{"compound": "InAgMgTe₃", "space_group": "Cm", "method": "DFT (PBEsol)", "remark": "doubtful", "orientationally averaged effective hole mass (harmonic average) [m_0]": 0.168}